Calculated properties

| formula | symmetry | case | theory | remark | total spin magnetic moment of the cell [μB] | highest spin moment of any atom [μB] |
|---|---|---|---|---|---|---|
| zinc-blende GaP | F-43m | neutral gallium-on-phosphorus antisite, supercell of 32 atoms | TASK | doubtful: the moment doesn't fit the electron count, so bands are partly filled on this k-mesh | 0.889 | 0.132 |